DFT results

## BaSrFeTaO6 in F-43m, #216
LAK results
remark: not the ground state; doubtful: it includes the strain energy of another functional's geometry
energy of mixing from Ba2FeTaO6 and Sr2FeTaO6 in the Fm-3m structure: 7.128 meV/atom

## BaSrScNbO6 in Cm, #8, (001) in-plane biaxial strain of +0.5%
r2SCAN results
remark: without LO-TO splitting
top optical phonon: 804 cm⁻¹

## Be4MgSe4Te in Imm2
r2SCAN results
hole mass (harmonic mean over directions): 0.487 m_e

## Pt2PdSn in P4/mmm, #123
r2SCAN+SOC results
volume: 16.2 Å³ per atom